First-principles data

In4AuSb5 [R-3m]
functional: DFT-PBEsol
remark: doubtful
D(E) averaged from about 0.2 eV below to about 0.2 eV above E_F: 0.527 states/eV per atom

CdSnBi₂ [Fm3̄m], under 6 GPa
functional: DFT (LDA)
calculated energy gap: 0.00 eV

TaCo2Cu [Fm-3m]
functional: MACE-MPA-0 (machine-learned potential)
remark: without LO-TO splitting
highest phonon wavenumber at q = 0 (without LO–TO splitting): 212 cm⁻¹

TiFeCoIn [F4̄3m], in the unit cell of TiFeCoAl
functional: AM05
D(E) averaged from about 0.2 eV below to about 0.2 eV above E_F: 0.226 states/eV per atom
⟨v_F⟩: 2.523 10⁵ m/s
maximum site-projected spin moment: 0.000 Bohr magnetons

Bi₂Ge₂O₇ [Fd3̄m], ε_[001] = +2.4%, uniaxial
functional: DFT-HSE06
mean atomic volume: 12.0 Å3/atom

ramsdellite TiO2 [Pnma], -1.5% uniaxial strain along [010]
functional: GFN1-xTB (tight binding)
m_h* (harmonic average over directions): 1.129 m0
strain energy: 1.922 meV per atom
uniaxial stress (tension positive): -4.210 GPa
measured: unstrained TiO2 (anatase, I41/amd): hole mass 0.8 m_e (298 K)

C₁₀H₄N₂S₂ [P2₁/c], (010) biaxial strain, ε = +1%
functional: HSE06+D3(BJ)
calculated energy gap: 2.71 eV

Zr3Se [Cmcm], +1.5% uniaxial strain along [010]
functional: DFT-PBEsol
mean atomic volume: 20.2 Å3/atom

HfTe [I4₁md]
functional: SCAN+rVV10
mean atomic volume: 22.8 Å3/atom

Hg₂SiSe₄ [I4̄2m], in the unit cell of Hg₂SiS₄
functional: DFT-HSE06
average nearest-neighbor distance ⟨d_NN⟩: 2.357 Å
average distance from the Se site to the atoms in its nearest-neighbour shell: 2.257 Å

Li₂Y₂SiS₆ [Cc]
functional: SOGGA
remark: doubtful: it includes the strain energy of another functional's geometry
heat of formation: -1.43 eV per atom

PtPd3Fe4 [I4/mmm], spins alternating (100) planes
functional: DFT-PBEsol
net magnetic moment μ: 0.00 μB/atom

LaCu2BiS4 [P2/m]
functional: MACE-MPA-0 (machine-learned potential)
heat of formation: -0.70 eV per atom

C20H10N4S2 [P-1]
functional: r2SCAN+D3(BJ)
m_h* (harmonic average over directions): 5.715 m0

Ti3TaC3 [Cmcm]
functional: MACE-MPA-0 (machine-learned potential)
lowest optical phonon frequency at Γ (imaginary shown as negative): 113.9 cm⁻¹

Hf₂Co₆B [Fm3̄m], (001) biaxial strain, ε = -0.75%
functional: SCAN
D(E) averaged from about 0.2 eV below to about 0.2 eV above E_F: 0.268 states/eV per atom
spin polarization ratio near the Fermi energy: -86.12 %
maximum site-projected spin moment: 0.696 Bohr magnetons